According to LDA, the beta′-CuZn(110) surface (6.3 Å thick film) has a work function φ of 4.88 eV.